Calculated properties

crystal; space group; functional; average volume per atom [Å³/atom]
Mg4SSeTe2; Pm; DFT (PBEsol); 29